Computed values

## ordered Mg₀.₅Zn₀.₅O in #156, ordered, space group P3m1, 50% unlike pairs
DFT (PBEsol) results
configurational energy relative to the ordered P3m1 structure containing 33% unlike pairs: -2.609 meV per atom